DFT results

## Ruddlesden–Popper Sr3Ti2O7 in I4/mmm, tetragonal
DFT (r2SCAN) results
shear modulus of elasticity: 92.7 GPa
Young modulus: 232 GPa